DFT results

- cubic boron phosphide, neutral Li interstitial, P-rich case, periodic cell with 54 atoms: rSCAN (remark: doubtful: it includes the strain energy of another functional's geometry) defect formation enthalpy ΔH_f 1.9 eV
- CdInAlO₄ [R3m], neutral vacancy on the Al sublattice, relative to the pure elements, supercell of 28 atoms: DFT-PBE defect formation enthalpy ΔH_f 11.2 eV